Cu₂TeY₂ [No. 187], Fe_{Cu} (site 2 of 2), 1 out of 12 by hybrid DFT (HSE06) → density of electronic states g(E) within roughly 0.4 eV on either side of the Fermi level 0.507 states/eV per atom, spin polarisation of the electronic states near the Fermi level -0.77 %, total spin moment ms of the cell 0.138 μB, maximum local spin moment 2.949 μB
In₅Ti₂ [No. 127], Nb_{In} (site 2 of 2), doped with 10% niobium by hybrid DFT (HSE06) → density of electronic states g(E) within roughly 0.4 eV on either side of the Fermi level 0.568 states/eV per atom
AsIn₆Sb₅ [No. 99], V_{In}⁰ (next to 2 In and 4 Sb), supercell of 24 atoms by HISS → density of electronic states g(E) within roughly 0.4 eV on either side of the Fermi level 0.310 states/eV per atom
Au₁₄InPd [No. 38] by r2SCAN+D3(BJ)-ATM+SOC → density of electronic states g(E) within roughly 0.4 eV on either side of the Fermi level 0.287 states/eV per atom
NbPtRu₂ [No. 123], Mo_{Nb}, 1 out of 8 by DFT-PBEsol → density of electronic states g(E) within roughly 0.4 eV on either side of the Fermi level 0.747 states/eV per atom
BPd₃ [No. 62], Ag_{Pd} (14-fold site), doped with 8.33% silver by DFT-PBEsol → density of electronic states g(E) within roughly 0.4 eV on either side of the Fermi level 0.384 states/eV per atom
Ag₃AuBa₈ [No. 166] by DFT (r2SCAN) → density of electronic states g(E) within roughly 0.4 eV on either side of the Fermi level 1.032 states/eV per atom
BiC₂GeSc₄ [No. 187] by vdW-DF2 → density of electronic states g(E) within roughly 0.4 eV on either side of the Fermi level 0.317 states/eV per atom